With DFT-HSE06, we obtain for a complex of H in an interstitial position and H in an interstitial position in theta-Al2O3 (in its lowest form at each charge) (remark: not checked against measurements) a lowest eigenvalue of the elastic dipole tensor in charge state 0 (positive for lattice expansion) of 5.3 eV, a middle principal value of the elastic dipole tensor Pij at q = 0 (positive = expands the crystal) of 6.2 eV and a P1 in the 0 charge state (elastic dipole principal values ordered P1 ≥ P2 ≥ P3, positive for dilatation of the crystal) of 10.6 eV.